compound & symmetry & case & theory & result \\
\hline
Ni$_3$Au$_3$Sn$_2$ & R$\bar{3}$m, #166 & under biaxial strain of +1.5% in the (11$\bar{2}$0) plane & DFT-PBEsol & density of states within about 0.2 eV of the Fermi level 0.462 states/eV per atom; energy relative to the unstrained cell 1.312 meV/atom; mean in-plane stress, positive in tension 0.807 GPa \\
WTiSe$_2$Te$_2$ & P$\bar{6}$m2, #187 & - & DFT (LDA) & density of states within about 0.2 eV of the Fermi level 0.462 states/eV per atom \\
orthorhombic Ti3MoCN & No. 44 & +1.5% axial strain in the [010] direction & DFT-r2SCAN & density of states within about 0.2 eV of the Fermi level 0.430 states/eV per atom; energy relative to the unstrained cell 2.898 meV/atom; uniaxial stress, positive in tension 4.811 GPa \\
LiPd$_4$HgAl$_2$ & R$\bar{3}$m, #166 & - & DFT-PBE & density of states within about 0.2 eV of the Fermi level 0.365 states/eV per atom \\
WVS2Te2 & P-6m2 & on the lattice of WMoS2Te2 & rev-vdW-DF2 & density of states within about 0.2 eV of the Fermi level 0.433 states/eV per atom; spin polarisation near the Fermi level -29.86 %; largest spin moment on one atom 0.742 μB \\
AuCuSn$_8$ & C222, #21 & shear strain of +4.5% between the [100] and [001] directions & PBEsol+SOC & density of states within about 0.2 eV of the Fermi level 0.448 states/eV per atom \\
Sb$_3$AlAs$_4$ & Pmm2, #25 & - & DFT-PBE & density of states within about 0.2 eV of the Fermi level 0.189 states/eV per atom \\
Lu$_4$IrAuAg$_2$ & R$\bar{3}$m, #166 & under uniaxial strain of -1.2% in the [0001] direction & DFT-PBEsol & density of states within about 0.2 eV of the Fermi level 0.560 states/eV per atom; energy relative to the unstrained cell 1.245 meV/atom; uniaxial stress, positive in tension -1.710 GPa \\